Simulation summary

the reaction SiH3Cl* → SiH3* + Cl* on Si-terminated tetragonal WSi2(112) precovered with 8.0 Cl per nm², 1.24 nm² cell / harmonic transition-state theory on r2SCAN+rVV10//rev-vdW-DF2 (remark: the same calculation in rev-vdW-DF2 missed its lab check on clean surfaces' barriers; the layer has a lower arrangement that the search missed; the surface itself rearranges; may include a further rebuilding of the surface) / log10 of the reactive sticking probability at 300 °C, assuming no blocking by the layer -20.6
reaction Ti(N(CH3)2)2Cl2* → Ti(N(CH3)2)2Cl* + Cl* on Al-terminated γ-TiAl(110) precovered with 7.3 Cl per nm², A = 1.37 nm² / harmonic transition-state theory on rev-vdW-DF2 (remark: this method missed its lab check on clean surfaces' barriers; the layer has a lower arrangement that the search missed; the saddle has no imaginary mode on a rigid slab; the surface itself rearranges; counts from the reactant's rearranged layer; the top may be too high, as its layer is in a higher form than the reactant's; the search may have missed a lower arrangement of the layer; may include a further rebuilding of the surface; the layer is metastable; any barrier to entering the layer is left out; may be too fast, as any rise to the separated fragments isn't counted) / log10 of the reactive sticking probability at 300 °C, assuming no blocking by the layer -8.0
the reaction Ni(CH2CHCH2)2* → Ni(CH2CHCH2)(CH2CCH2)* + H* on Si-terminated NiSi2(111) precovered with 5.2 CH2CHCH2 per nm², 1.15 nm² cell / harmonic transition-state theory on r2SCAN+rVV10//rev-vdW-DF2 (remark: the same calculation in rev-vdW-DF2 missed its lab check on clean surfaces' barriers; the layer has a lower arrangement that the search missed; the surface itself rearranges; the search may have missed a lower arrangement of the layer; may be too fast, as any rise to the separated fragments isn't counted) / log10 of the reactive sticking probability at 300 °C, assuming no blocking by the layer -19.8
the reaction Co(acac)2* → Co(acac)* + acac* on Si-terminated CoSi2(111) precovered with 2.7 acac per nm², 1.49 nm² cell, acac: acetylacetonate / harmonic transition-state theory on r2SCAN+rVV10//rev-vdW-DF2 (remark: the same calculation in rev-vdW-DF2 missed its lab check on clean surfaces' barriers; the barrier may be far too high, as the path may not begin at the reactant's lowest pose; the layer rearranges into a higher form than its reference, and a lower one may exist; the search may have missed a lower arrangement of the layer; may be too fast, as any rise to the separated fragments isn't counted; may be bound too weakly, as this method favours another spin) / log10 of the reactive sticking probability at 300 °C, assuming no blocking by the layer -14.9
the reaction SiH3CH3* → CH3* + SiH3* on Si-terminated C54-TiSi2(111) precovered with 10.3 Cl per nm², 1.36 nm² cell / harmonic transition-state theory on RPBE//rev-vdW-DF2 (remark: the layer has a lower arrangement that the search missed; the barrier may be too high, as the path starts above the reactants' lowest state; the surface itself rearranges; counts from the reactant's rearranged layer; the top may be too high, as its layer is in a higher form than the reactant's; may include a further rebuilding of the surface) / log10 of the reactive sticking probability at 300 °C, assuming no blocking by the layer -41.5
reaction CO2* → CO* + O* on Ru(10-15) precovered with 8.9 CO per nm², A = 1.35 nm² / harmonic transition-state theory on rev-vdW-DF2 (remark: this method missed its lab check on clean surfaces' barriers; the layer rearranges into a higher form than its reference, and a lower one may exist; the search may have missed a lower arrangement of the layer; any barrier to entering the layer is left out) / log10 of the reactive sticking probability at 300 °C, assuming no blocking by the layer -5.9
MoO2I2* → MoOI2* + O* on Mo(110) already carrying 5.3 × 10¹⁴ I adatoms/cm², A = 1.12 nm² / harmonic transition-state theory on rev-vdW-DF2 (remark: this method missed its lab check on clean surfaces' barriers; the barrier may be too high, as the path starts above the reactants' lowest state; the layer rearranges into a higher form than its reference, and a lower one may exist; may be too fast, as any rise to the separated fragments isn't counted) / log10 of the reactive sticking probability at 300 °C, assuming no blocking by the layer 0.0
SiH2I2(ads) → SiHI2(ads) + H(ads) on NbSi2(10-12) (Si termination, F precoverage 16.3 nm⁻²), A = 1.53 nm² / harmonic transition-state theory on rev-vdW-DF2 (remark: this method missed its lab check on clean surfaces' barriers; the layer has a lower arrangement that the search missed; the surface itself rearranges; the layer rearranges into a higher form than its reference, and a lower one may exist; may include a further rebuilding of the surface; only an estimate, as no saddle converged) / log10 of the reactive sticking probability at 300 °C, assuming no blocking by the layer -19.4
dissociation of adsorbed Rh(CH2CHCH2)(CO)2 to adsorbed Rh(CO)2 and CH2CHCH2 on the Rh(111) surface with NH preadsorbed at a coverage of 6.0 nm⁻², A = 1.01 nm² / harmonic transition-state theory on optB88-vdW//rev-vdW-DF2 (remark: the same calculation in rev-vdW-DF2 missed its lab check on clean surfaces' barriers; the barrier may be too high, as the path starts above the reactants' lowest state; the layer rearranges into a higher form than its reference, and a lower one may exist; DFT didn't follow the whole path; may be too fast, as any rise to the separated fragments isn't counted) / log10 of the reactive sticking probability at 300 °C, assuming no blocking by the layer 0.0
MoOCl4(ads) → MoOCl3(ads) + Cl(ads) on Mo3Si(110) (Si termination, O precoverage 14.8 nm⁻²), A = 1.35 nm² / harmonic transition-state theory on r2SCAN+rVV10//rev-vdW-DF2 (remark: the same calculation in rev-vdW-DF2 missed its lab check on clean surfaces' barriers; the layer has a lower arrangement that the search missed; the surface itself rearranges; the layer rearranges into a higher form than its reference, and a lower one may exist; any barrier to entering the layer is left out; may be too fast, as any rise to the separated fragments isn't counted) / log10 of the reactive sticking probability at 300 °C, assuming no blocking by the layer -0.1
the reaction AlCl3* → AlCl2* + Cl* on Al-terminated Al3Ta(110) precovered with 15.1 F per nm², 1.4 nm² cell / harmonic transition-state theory on r2SCAN+rVV10//rev-vdW-DF2 (remark: the same calculation in rev-vdW-DF2 missed its lab check on clean surfaces' barriers; the surface itself rearranges; counts from the reactant's rearranged layer; the search may have missed a lower arrangement of the layer; may include a further rebuilding of the surface; any barrier to entering the layer is left out; may be too fast, as any rise to the separated fragments isn't counted) / log10 of the reactive sticking probability at 300 °C, assuming no blocking by the layer 0.0
the reaction IrH(PF3)4* → Ir(PF3)4* + H* on Ir(111) precovered with 5.0 O per nm², 1.61 nm² cell / harmonic transition-state theory on rev-vdW-DF2 (remark: this method missed its lab check on clean surfaces' barriers; any barrier to entering the layer is left out; the saddle is mainly another motion than the bond's breaking) / log10 of the reactive sticking probability at 300 °C, assuming no blocking by the layer -4.9